Calculated properties

Compound  Space group  Case  Functional  Result
tetragonal LaSb  P4/mmm  -  r2SCAN  unit cell dimension a 4.206 Å; cell parameter along the c axis 3.447 Å; density 7.098 g cm⁻³; mean NN distance 3.437 Å; separation of the closest pair of atoms 3.437 Å
monoclinic CuAlSTe  Cc  point defect As_Te, 1/10 substitution  r2SCAN  unit cell dimension a 7.984 Å; lattice parameter b 7.980 Å; cell parameter along the c axis 6.793 Å; average nearest-neighbor distance at the 4-coordinate dopant site 2.399 Å; relative change in volume per atom -1.050 %
tetragonal Sc₄AlN₅  I4/m  point defect Sn_Sc, 1/12 substitution  r2SCAN  unit cell dimension a 6.991 Å; cell parameter along the c axis 4.464 Å; average nearest-neighbor distance at the 6-coordinate dopant site 2.220 Å; relative change in volume per atom 0.139 %
tetragonal YScAgCu  P4mm  -  r2SCAN  unit cell dimension a 3.408 Å; cell parameter along the c axis 6.980 Å
Ga2AlAs3  R3  Zn substituting for Al (site 2 of 2), 1 in 4  r2SCAN  unit cell dimension a 6.899 Å; cell parameter along the c axis 19.84 Å; average nearest-neighbor distance at the 4-coordinate dopant site 2.440 Å; relative change in volume per atom -0.337 %
triclinic Cd₂Hg₂Se₃Te  P1  point defect Bi_Hg (next to 2 Se and 2 Te), 1/8 substitution  r2SCAN  unit cell dimension a 4.442 Å; lattice parameter b 7.793 Å; cell parameter along the c axis 7.700 Å; average nearest-neighbor distance at the 4-coordinate dopant site 2.923 Å; relative change in volume per atom 2.349 %
hexagonal VCrIr₆  P6̄m2  -  r2SCAN  unit cell dimension a 5.410 Å; cell parameter along the c axis 4.302 Å
Ca₄LaSe₅  -  (001) surface slab, parent-cubic {100} orientation, with a thickness of about 15 Å  PBEsol  unit cell dimension a 4.175 Å; mean NN distance 2.911 Å; separation of the outermost nuclei along the surface normal 11.94 Å
tetragonal RuPtNi₂Al₄  P4/mmm  point defect Cu_Ni (site 1 of 2), 1/8 substitution  r2SCAN  unit cell dimension a 4.172 Å; cell parameter along the c axis 5.869 Å; average nearest-neighbor distance at the 8-coordinate dopant site 2.530 Å; relative change in volume per atom 0.519 %
rhombohedral Sr₂NH  R3̄m  -  HSE06  unit cell dimension a 3.799 Å; cell parameter along the c axis 18.98 Å
hexagonal WAl₅  P6₃22  point defect Sn_Al (site 1 of 3), 1/30 substitution  r2SCAN  unit cell dimension a 4.900 Å; cell parameter along the c axis 8.859 Å; average nearest-neighbor distance at the 12-coordinate dopant site 2.851 Å; relative change in volume per atom 1.601 %
orthorhombic Hf₂MoPtSi₂  Pmc2₁  point defect Sn_Si (site 1 of 2), 1/8 substitution  r2SCAN  unit cell dimension a 4.070 Å; lattice parameter b 7.681 Å; cell parameter along the c axis 6.461 Å; average nearest-neighbor distance at the 9-coordinate dopant site 2.841 Å; relative change in volume per atom 2.981 %
rhombohedral In₄AlN₃P₂  R3m  -  r2SCAN  unit cell dimension a 3.676 Å; cell parameter along the c axis 46.37 Å
ZnSiO3  Ibam  -  PBEsol  unit cell dimension a 9.353 Å; lattice parameter b 10.91 Å; cell parameter along the c axis 5.488 Å
orthorhombic Sr₂CuO₃  Immm  point defect Al_Cu, 1/5 substitution  r2SCAN  unit cell dimension a 3.491 Å; lattice parameter b 3.975 Å; cell parameter along the c axis 12.60 Å; average nearest-neighbor distance at the 4-coordinate dopant site 1.831 Å; relative change in volume per atom 0.714 %
NaP2SbS6  P21  -  HSE06  unit cell dimension a 6.576 Å; lattice parameter b 7.814 Å; cell parameter along the c axis 9.482 Å